Calculated properties

crystal, case, method, remark, total energy with respect to the polar structure [meV per 8-atom cell]
monolayer TaOClBr in the NbOI2 structure with alternating Cl and Br bridges and metal–metal dimers across the Cl bridges, "undistorted form, lattice and atoms fully relaxed", r2SCAN, not checked against measurements; it has no polar well, 0.0
monolayer NbOFCl in the NbOI2 structure with alternating Cl and F bridges and metal–metal dimers across the Cl bridges, "in a form with the cell's two metals shifted opposite ways, on the polar form's lattice", r²SCAN+rVV10, not checked against measurements, -4.7
single-layer NbOBr2 with the NbOI2-type structure, "at +2% strain along the halogen-bridged axis with the other axis held, in a form with the cell's two metals shifted opposite ways, on the polar form's lattice", r²SCAN+rVV10, not checked against measurements, 5.93
single-layer TiOCl2 with the NbOI2-type structure, "undistorted form, lattice and atoms fully relaxed", LDA, not checked against measurements, 60.42